With rev-vdW-DF2, we obtain for the band of the bend of SiH bonded to three Si (2 modes per cell) at the reacting site before the step Si-H* + SiMe3(NMe2) → Si-SiMe3* + HNMe2 on (2×1)-reconstructed Si(100) surface with each dimer atom capped by a single H (1.2 nm² surface cell) a harmonic wavenumber (intensity-weighted mean) of 592 cm-1.

Calculations on the reaction CH3CHCH2* + O* → CH2CHCH2* + OH* on Cu(111) with RPBE//rev-vdW-DF2 (remark: not checked against measurements) yield a reaction energy (each species adsorbed separately) of -0.03 eV.

With BEEF-vdW on rev-vdW-DF2 geometries, we obtain for an ordered monolayer of the alcohol C8H18O (R-OH → RO* + H*, R = octyl, H* on a surface anion) on pristine α-Al2O3(0001) (remark: this kind of calculation missed its lab check; at one density or more, protons moved, so the layer isn't quite the equation's product; at one density or more, a surface atom has sunk, which raises the work function, and another form may be as low) a packing density with the lowest energy per molecule (out of 2.56, 3.41 and 5.11) of 5.11 molecules/nm².

Calculations on gaseous [GaBr3]2 (name: gallium tribromide dimer) with ωB97M-V without VV10//ωB97X-D3(BJ) (remark: not checked against measurements) yield a mean static electronic polarizability of 27.1 Å³.

With scalar-relativistic r2SCAN, we obtain for an isolated pair of neutral Mg and Ta atoms (lowest electronic state found) a highest occupied orbital energy (0.25 Å apart) of -4.58 eV, a highest occupied orbital energy (0.3 Å apart) of -4.58 eV, a highest occupied orbital energy (0.35 Å apart) of -4.66 eV, a highest occupied orbital energy (0.4 Å apart) of -4.75 eV, a highest occupied orbital energy (0.45 Å apart) of -4.81 eV and a highest occupied orbital energy (0.5 Å apart) of -4.78 eV.

With HSE06 hybrid DFT, we obtain for a substitutional lanthanum impurity at the tungsten site in O3W (P2_1/c) (remark: this charge state isn't settled) a distance from the La atom to its nearest neighbour, O (charge -3) of 2.21 Å and a displacement of the La atom from the lattice site (charge -3) of 0.16 Å.

With PBEsol + Boltzmann transport with a constant relaxation time, we obtain for Ti3AlN (Pm-3m) (r2SCAN structure) (remark: the same calculation in r2SCAN missed its lab check on Hall coefficients for a constant mean free path; the lattice has imaginary phonons at 295 K in one or more functionals) an ordinary weak-field Hall coefficient at 295 K (negative if electron-like) of 7.81 ×10⁻¹⁰ m³/C.

With r2SCAN with semicore states, we obtain for an O atom (bonded to 4 In at 2.10 to 2.61 Å) in In2O3 (amorphous) (pristine, quenched model 4) (remark: such values missed their lab check; a learned potential made the glass) a quadrupole coupling C_Q of ¹⁷O of -3.50 MHz.

With rev-vdW-DF2//r2SCAN+rVV10, we obtain for HCl on an amorphous Si2N2O substrate functionalized with NH2 (1.7/nm²), OH (3.4/nm²) and NH (3.4/nm²) (coverage 0.85 per nm², reacted: split into Cl (unbound) and H (on N), 1 Cl-H bond opened) (remark: not checked against measurements; one small patch, and a learned potential made the glass; the surface is metastable, as it has a lower form; other products may be lower) a reactive adsorption energy from the gas (negative if exothermic) of -0.99 eV.

With r2SCAN meta-GGA, we obtain for an O vacancy with added H near the interface of amorphous HfO2 on amorphous InGaZn4O7 (1.0 Å into the amorphous HfO2 from interface 1) (remark: one site in one model; the defect moves or rebonds away from this site; a lower structure may be missing; the passivant doesn't stay bonded at the defect; includes a wider rearrangement of the stack; its depth differs with its charge; not checked against measurements) a binding energy (positive if bound) relative to interstitial H 4.7 Å into the amorphous HfO2 (Fermi level at the VBM of amorphous InGaZn4O7) of -1.02 eV, a binding energy (positive if bound) relative to interstitial H 4.7 Å into the amorphous HfO2 (Fermi level at mid-gap of amorphous InGaZn4O7) of -1.02 eV and a binding energy (positive if bound) relative to interstitial H 4.7 Å into the amorphous HfO2 (Fermi level at the CBM of amorphous InGaZn4O7) of -1.02 eV.

With RPBE//rev-vdW-DF2, we obtain for loss of one I atom from adsorbed MoO2I to the surface, forming MoO2* and I*, on Si-terminated Mo3Si(110) (remark: this method puts whole depositions too far uphill) a reaction energy (each species adsorbed separately) of -0.22 eV.

With r2SCAN meta-GGA, we obtain for a substitutional tantalum impurity at the silicon site in β-N4Si3 (net charge +1 e) a Bader charge of N (mean over 4 atoms 1.9 Å from the defect's centre) of -2.00 e, a Bader charge of N (one atom 2.9 Å from the defect's centre) of -2.30 e, a Bader charge of Si (mean over 3 atoms 3.0 Å from the defect's centre) of 3.09 e, a Bader charge of Si (mean over 2 atoms 3.1 Å from the defect's centre) of 3.08 e, a Bader charge of Si (mean over 3 atoms 3.2 Å from the defect's centre) of 3.08 e and a Bader charge of N (one atom 3.2 Å from the defect's centre) of -2.31 e.